Formula & Method & Calculated VBM–CBM gap [eV] \\
\hline
scheelite GdTaO$_4$ & HSE06 hybrid DFT & 6.1 \\